Q: What does r2SCAN give for Sr₂UTiS₆ (C2/m)?
A: The distance between the nearest titanium and sulfur atoms is 2.45 angstrom, the distance between the nearest uranium and sulfur atoms is 2.61 angstrom and the distance between the nearest strontium and sulfur atoms is 2.98 angstrom.

Task: estimate the r²SCAN+rVV10 result for CsUV₃O₁₁ (P2₁/c).
Answer: electric field gradient (EFG) Vzz at cesium nuclei -3.96 ×10²¹ V/m², η of the EFG at Cs 0.72, abs(CQ) for Cs 0.328 MHz, highest Cs NQR frequency 0.067 MHz, electric field gradient (EFG) Vzz at uranium nuclei 81.9 ×10²¹ V/m² and η of the EFG at U 0.09

Task: estimate the HSE06 result for C₁₄H₁₈MgO₆ (P2₁/c).
Answer: calculated minimum direct energy gap 4.32 eV and calculated Eg (with SOC) 4.32 eV

Task: estimate the r2SCAN result for Y₂FeIr₃P₄ (P4̄m2).
Answer: magnetization M 0.00 μB per atom

Q: What does r2SCAN give for Li₃Ce₂MnS₆ (C2/m)?
A: The number of electrons in occupied 5d states per Ce atom is 2.0, the number of electrons in occupied 4f states per Ce atom is 1.1, the occupied Ce 4f band center relative to the Fermi level is -0.93 eV, the number of electrons in occupied 3d states per Mn atom is 5.3, the occupied Mn 3d band center relative to the Fermi level is -3.09 eV and the number of electrons in occupied 3p states per S atom is 4.8.

Task: estimate the r2SCAN result for Pd₃B (Imm2).
Answer: C11 311 GPa, C12 144 GPa, C13 99.2 GPa, C22 253 GPa, C23 127 GPa and C33 251 GPa

Task: estimate the r2SCAN result for Li₂Nb₂OsIrGa₂ (P4̄m2).
Answer: abs. cross section per particle volume (small sphere in water, 400–700 nm) 9.4 μm²/μm³ and abs. cross section per particle volume (small sphere in water, 700–1350 nm) 1.9 μm²/μm³

Q: What does r2SCAN give for kagome Fe₃Sn₂?
A: The average volume per atom is 16.4 Å3/atom.

Q: What does r2SCAN give for NaBaPt2Pb4 (Amm2)?
A: The abs. cross section per particle volume (small sphere in water, 400–700 nm) is 16 μm²/μm³ and the abs. cross section per particle volume (small sphere in water, 700–1350 nm) is 7.3 μm²/μm³.

Q: What does r2SCAN give for CaNiAgGe₂ (I4̄m2)?
A: The reflectivity for light of wavelength 450 nm is 48 %, the reflectivity for light of wavelength 550 nm is 37 %, the reflectivity for light of wavelength 633 nm is 38 % and the reflectivity for light of wavelength 650 nm is 40 %.

Q: What does r2SCAN give for Zr₃MoRh₂ (P3̄m1)?
A: The average volume per atom is 17.8 Å3/atom.

Q: What does r2SCAN give for EuIrAgH₆ (F4̄3m)?
A: The average volume per atom is 10.4 Å3/atom.

Task: estimate the r2SCAN result for NbPdAuZn (P4mm).
Answer: C11 255 GPa, C12 113 GPa, C13 148 GPa, C33 209 GPa, C44 88.7 GPa and C66 45.4 GPa

Q: What does r2SCAN give for Y₂Ta₄Al₃C₃ (C2/c)?
A: The DOS at EF with SOC is 0.44 per eV per atom and the binding energy per atom relative to free atoms (SOC included) is 6.64 eV/atom.

Task: estimate the r2SCAN result for Na₂MgSn (P6₃/mmc).
Answer: electron effective mass m* 0.26 m_e

Q: What does r2SCAN give for Li₂AgNp₃S₈ (R3m)?
A: The ΔHf is -1.50 eV/atom.

Task: estimate the r2SCAN result for YRhP (I4₁md).
Answer: maximum ρλ over the transport axes 28.5 ×10⁻¹⁶ Ω m²

Q: What does r2SCAN give for Mg₄Au₂In (R3̄m)?
A: The number of electrons in occupied 5d states per Au atom is 9.8, the occupied Au 5d band center relative to the Fermi level is -5.28 eV, the number of electrons in occupied 5s states per In atom is 1.6, the occupied In 5s band center relative to the Fermi level is -6.06 eV, the number of electrons in occupied 5p states per In atom is 3.5 and the occupied In 5p band center relative to the Fermi level is -3.08 eV.

Q: What does r2SCAN give for NbRh6Pt2 (C2/m)?
A: The B0 is 273 GPa.

Task: estimate the r²SCAN shifted to the HSE06 gap result for TlOs(SO4)2 (C2/m).
Answer: static index of refraction (electronic only) 1.83, optical dielectric constant 3.35, optical constant n at 589 nm 1.89, optical birefringence (λ → ∞) 0.113, 589 nm birefringence 0.183 and direct absorption edge (α = 1 μm⁻¹) 2.57 eV

Q: What does r²SCAN+rVV10 give for KNaHgTe₂ (I4̄m2)?
A: The distance between the nearest mercury and tellurium atoms is 2.96 angstrom, the distance between the nearest sodium and tellurium atoms is 2.96 angstrom and the distance between the nearest potassium and tellurium atoms is 3.82 angstrom.

Task: estimate the r2SCAN result for Ba2NpO4 (I4/mmm).
Answer: n-type DOS effective mass 1.2 m_e, effective density of states for electrons at T = 300 K 3.2e+19 cm^-3, energy of the next same-spin conduction band above the lowest conduction band 0.13 eV, energy of the opposite-spin conduction band minimum above the CBM 0.20 eV, hole effective mass mp* 2.8 m_e and valence-band density-of-states effective mass 2.7 m_e

Q: What does r2SCAN give for Sc₅Ge₄ (C2/m)?
A: The bare plasma frequency ωpl is 2.00 eV, the square root of the mean-square Fermi velocity is 2.82 ×10⁵ m/s, the figure of merit ρ0λ is 37.3 ×10⁻¹⁶ Ω m², the minimum plasma energy ħω_p is 1.62 eV, the maximum Drude plasma frequency is 2.58 eV and the figure of merit ρλ along the optimal transport axis is 22.7 ×10⁻¹⁶ Ω m².

Q: What does r2SCAN give for ScZrRuPd (F-43m)?
A: The distance between the nearest scandium and palladium atoms is 2.83 angstrom, the distance between the nearest scandium and ruthenium atoms is 2.83 angstrom and the distance between the nearest zirconium and ruthenium atoms is 2.83 angstrom.

Task: estimate the r²SCAN+rVV10 result for C₂H₈Br₂N₂Zn (Ima2).
Answer: hole eff. mass (c direction) 2.4 m_e and b-axis hole effective mass 8.2 m_e

Task: estimate the r²SCAN+rVV10 result for ZnN₄H₈Cl₂ (C2/m).
Answer: distance to the convex hull 150 meV/atom, cohesive energy 3.30 eV/atom and volumetric mass density 2.42 g/cm³

Q: What does r²SCAN+rVV10 give for NaTlGaBr3 (P21/m)?
A: The avg. Bader charge (Na) is 0.87 e, the avg. Bader charge (Tl) is 0.67 e, the avg. Bader charge (Ga) is 0.56 e and the avg. Bader charge (Br) is -0.70 e.

Q: What does r²SCAN+rVV10 give for Rb₃LaPu₂Te₆ (C2/m)?
A: The electron effective mass m* is 28.00 m_e.

Task: estimate the r²SCAN+rVV10 result for RbScGeS₃ (P2₁/m).
Answer: distance between the nearest germanium and sulfur atoms 2.30 angstrom, distance between the nearest scandium and sulfur atoms 2.53 angstrom and distance between the nearest rubidium and sulfur atoms 3.29 angstrom

Task: estimate the r2SCAN result for Y₅Ru₃ (I4/mcm).
Answer: number of electrons in occupied 4d states per Y atom 1.9, occupied Y 4d band center relative to the Fermi level -1.72 eV, number of electrons in occupied 4d states per Ru atom 7.6 and occupied Ru 4d band center relative to the Fermi level -1.75 eV

Q: What does r2SCAN give for BaAg₂O₃ (Pmmn)?
A: The number of electrons in occupied 4d states per Ag atom is 9.4, the occupied Ag 4d band center relative to the Fermi level is -4.13 eV, the number of electrons in occupied 5p states per Ba atom is 5.9, the occupied Ba 5p band center relative to the Fermi level is -11.75 eV, the number of electrons in occupied 2p states per O atom is 5.1 and the occupied O 2p band center relative to the Fermi level is -3.08 eV.

Task: estimate the r2SCAN result for LiC4PN4F2 (Pbcm).
Answer: n-type DOS effective mass 3.5 m_e, effective density of states for electrons at T = 300 K 1.6e+20 cm^-3, CB1–CB2 separation 0.00 eV, hole effective mass mp* 15 m_e, valence-band density-of-states effective mass 16 m_e and effective DOS Nv (T = 300 K) 1.6e+21 cm^-3